KNb(AsO4)2 in C2/m | r2SCAN+rVV10 | net magnetic moment: 0.00 μB per atom
Cs2VCl6 in I4/mmm | r2SCAN+rVV10 (remark: the magnetic order is undecided) | net magnetic moment: 0.00 μB per atom
YRhTe in F-43m | DFT-PBE | net magnetic moment: 0.00 μB per atom
Fe5Ni4Ge4 in P-43m | DFT-r2SCAN | net magnetic moment: 1.32 μB per atom
CaRh2Ge2 in I4/mmm | DFT-r2SCAN | net magnetic moment: 0.00 μB per atom
CsNbTe3 in P63/mmc | r2SCAN+rVV10 | net magnetic moment: 0.00 μB per atom
CoMnF4 in P2/m | r2SCAN+U | net magnetic moment: 0.67 μB per atom
NiMn2ReO6 in R3 | r2SCAN+U | net magnetic moment: 0.90 μB per atom
MgPdTe in F-43m | DFT-r2SCAN | net magnetic moment: 0.00 μB per atom
chromous fluoride in P21/c | DFT-HSE06 | net magnetic moment: 0.00 μB per atom
MnS3 in Pnma | DFT-PBE | net magnetic moment: 0.25 μB per atom
LaYS2 in R-3m | DFT-PBE | net magnetic moment: 0.00 μB per atom
Tm6AuSiN2 in R32 | DFT-r2SCAN (remark: 4f moments left out) | net magnetic moment: 0.00 μB per atom
Ba2Sr2Cu2Fe2O9 in P4/mmm | DFT-r2SCAN | net magnetic moment: 0.00 μB per atom
ScRe2 in Fd-3m | DFT-r2SCAN | net magnetic moment: 0.00 μB per atom
RbWN2 in Fd-3m | DFT-r2SCAN | net magnetic moment: 0.00 μB per atom
Hg3AsSeBr in P3 | r2SCAN+rVV10 | net magnetic moment: 0.00 μB per atom
Li2Mg(CO3)2 in C2 | PBE0 | net magnetic moment: 0.00 μB per atom
MnFe7C in I4mm | DFT-r2SCAN | net magnetic moment: 2.31 μB per atom
Cs2PbSnTe4 in I-42m | r2SCAN+rVV10 | net magnetic moment: 0.00 μB per atom
FeCr2Cl6 in Pnnm | r2SCAN+U | net magnetic moment: 0.44 μB per atom
La2PtO4 in I4/mmm | DFT-HSE06 | net magnetic moment: 0.00 μB per atom
Ge5As2Te8 in P-3m1 | r2SCAN+rVV10 | net magnetic moment: 0.00 μB per atom
CaNiPt3O8 in R-3m | r2SCAN+U | net magnetic moment: 0.00 μB per atom
Sr10Mn7Re8O44 in P-3 | r2SCAN+U (remark: the magnetic order is undecided) | net magnetic moment: 0.19 μB per atom
RbAgI3 in P21/c | DFT-r2SCAN | net magnetic moment: 0.00 μB per atom
LiFeRuO4 in Imma | DFT-r2SCAN | net magnetic moment: 0.43 μB per atom
Pb2MoO5 in C2/m | DFT-PBE | net magnetic moment: 0.00 μB per atom
cobalt(II) metasilicate in C2/c | r2SCAN+U | net magnetic moment: 0.00 μB per atom
Zr6CdZn in P4/mmm | DFT-PBEsol | net magnetic moment: 0.00 μB per atom
Co3InN in Pm-3m | r2SCAN+rVV10 | net magnetic moment: 0.65 μB per atom
La4Cu3MoO12 in Pmmn | DFT-r2SCAN | net magnetic moment: 0.00 μB per atom